Task: estimate the DFT (r2SCAN) result for cubic NaTaO3 (Pm-3m, #221).
Answer: dE_g/dP 13.4 meV/GPa, theoretical volume deformation potential of the band gap aV -2.86 eV, theoretical V(∂Eg^dir/∂V) -2.30 eV and incompressibility K 213 GPa

Task: estimate the r2SCAN+rVV10 result for TlInPaCl6 (P-31c).
Answer: n-type DOS effective mass 14 m₀, electron effective density of states (Nc) at 300 K 1.4e+21 cm^-3, separation between the lowest conduction band and the next one of the same spin 0.00 eV, opposite-spin CB edge relative to the overall CB minimum 0.34 eV, hole density-of-states effective mass 22 m₀ and hole effective density of states (Nv) at 300 K 2.5e+21 cm^-3